Computed values

We ran PBEsol on HfV2Te4 (C2/m) (remark: not the ground state) and found that its average Hf-site bond length (8 nearest neighbors) is 2.888 angstrom.